First-principles data

a collision-limit estimate on r2SCAN-D4//PBE0-D3(BJ) gives the gas-phase reaction GaMe(OMe)2 → GaMe(OMe) + OMe (remark: not checked against measurements) a log10 k∞ (s⁻¹), upper bound, 200 °C of -19.7, a log10 k∞ (s⁻¹), upper bound, 300 °C of -12.9 and a log10 k∞ (s⁻¹), upper bound, 400 °C of -8.2.
a collision-limit estimate on ωB97M(2)//PBE0-D3(BJ) gives the gas-phase reaction Si(allyl)Cl3 → SiCl3 + allyl (remark: not checked against measurements) a log10 k∞ (s⁻¹), upper bound, 200 °C of -17.8, a log10 k∞ (s⁻¹), upper bound, 300 °C of -11.3 and a log10 k∞ (s⁻¹), upper bound, 400 °C of -6.8.
a collision-limit estimate on r2SCAN-D4//PBE0-D3(BJ) gives the gas-phase reaction WCl5Br → WCl5 + Br (remark: not checked against measurements; spin-orbit coupling is treated only roughly) a log10 k∞ (s⁻¹), upper bound, 200 °C of -2.2, a log10 k∞ (s⁻¹), upper bound, 300 °C of 1.2 and a log10 k∞ (s⁻¹), upper bound, 400 °C of 3.5.
a collision-limit estimate on r2SCAN-D4//PBE0-D3(BJ) predicts that the gas-phase reaction InBr3(C2H4) → InBr3 + C2H4 (remark: not checked against measurements) has a log10 k∞ (s⁻¹), upper bound, 200 °C of 11.4, a log10 k∞ (s⁻¹), upper bound, 300 °C of 12.3 and a log10 k∞ (s⁻¹), upper bound, 400 °C of 13.0.